crystal; system; theory; remark; result
a-SiO2 surface with an areal OH density of 4.1 × 10¹⁴ cm⁻²; "reaction O-H* + O-Sn(iPr)(NMe2)2* → (O)2Sn(iPr)(NMe2)* + HNMe2 (later ligand exchange; following O-H* + Sn(iPr)(NMe2)3 → O-Sn(iPr)(NMe2)2* + HNMe2; the grafted Sn is bonded to one O of the surface), in-plane supercell area of 1.45 nm²"; r2SCAN+rVV10; one patch of a glass that a learned potential made; zero-point-energy contribution to the activation barrier 0.04 eV
Ge(100)-(2×1), with one H on each dimer atom; reaction Ge-H* + SiH2(NEt2)2 → Ge-NEt2* + SiH3(NEt2) (ligand's swap with surface hydrogen), 1.28 nm² cell; r2SCAN+rVV10; -; "zero-point correction to Ea from the adsorbed state -0.01 eV; zero-point vibrational energy (ZPVE) correction to the TS energy, relative to the separated reactants 0.00 eV; zero-point vibrational energy (ZPVE) correction to the adsorption energy of the reactant before it reacts 0.00 eV; zero-point energy correction to the reaction energy from the separated reactants to the separated products -0.02 eV"
InN(000-1) with adsorbed H; "reaction Al(CH3)3(g) + H* → Al(CH3)2* + CH4(g) (exchange with a surface group; the molecule's C atom bonds to the surface group's H atom, and the rest of the molecule stays on the surface) at a surface N atom, fractional H surface coverage 0.75, slab supercell with 1.30 nm² surface area per side"; r2SCAN+rVV10; -; "zero-point correction to Ea from the adsorbed state -0.13 eV; zero-point vibrational energy (ZPVE) correction to the TS energy, relative to the separated reactants -0.06 eV; zero-point vibrational energy (ZPVE) correction to the adsorption energy of the reactant before it reacts 0.08 eV; zero-point energy correction to the reaction energy from the separated reactants to the separated products 0.01 eV"
unpassivated Pt(111) surface; reaction O2 → O* + O* (dissociative adsorption), A = 1.07 nm² per surface cell; r2SCAN+rVV10; its electronic state is in doubt; "zero-point correction to Ea from the adsorbed state -0.04 eV; zero-point vibrational energy (ZPVE) correction to the TS energy, relative to the separated reactants 0.01 eV; zero-point vibrational energy (ZPVE) correction to the adsorption energy of the reactant before it reacts 0.05 eV; ZPE correction to the reaction energy, separated reactants → product 0.02 eV"